{"formula": "Mo", "sg": "Im-3m, no. 229", "case": "solute Pb on the (110) surface, surface: vicinal (5 4 -1), unreconstructed, step direction: [1-11], terrace width: 11.5 Å, line density: 1 Pb per 8.1 Å of step, site: terrace center, top layer, substituting Mo", "xc": "PBEsol", "vertical distance above the unrelaxed terrace plane [Å]": 0.70, "minimum Pb-Mo distance [Å]": 2.89}
{"formula": "W", "sg": "Im-3m", "case": "solute Mn on the (110) surface, unreconstructed, with the step along [1-11], on the vicinal (5 4 -1) surface with terraces 11.6 Å wide, one Mn per 8.2 Å of step, with Mn in place of a top-layer W atom in the terrace's middle", "xc": "PBEsol", "vertical distance above the unrelaxed terrace plane [Å]": -0.18, "minimum Mn-W distance [Å]": 2.60}